Calculated properties

HSE06 hybrid DFT predicts that Cl_O–Sc_Zr in monoclinic zirconium(IV) oxide (space group P2₁/c) (charge +1, spin 1/2, on the O site with 3 Zr at a mean 2.09 Å, about C1 symmetry, nucleus: Zr with 7 O at 2.04 to 2.27 Å, 2.18 Å from the atom with the most spin) (remark: this charge is never the stable one) has a quadrupolar coupling constant of ⁹¹Zr of 13.9 MHz, a η of 0.07, a spin density integrated over the atom's Voronoi cell of -0.013 electrons, a s contribution to the site's PAW-sphere spin magnetisation of -0.002 electrons, a site-projected net spin of p character (PAW sphere) of -0.001 electrons and an integrated d spin density inside the atomic PAW sphere of -0.010 electrons.